Q: What does PBEsol give for a single Mo adatom at an A step (with a square microfacet) of Cu(111) (remark: the same calculation in r2SCAN+rVV10 missed its lab check on metal adatoms; the adatom is metastable, as it's lower once it enters or rearranges the surface)?
A: The E_ads at the step foot (vs. free atom, negative = bound) is -3.924 eV.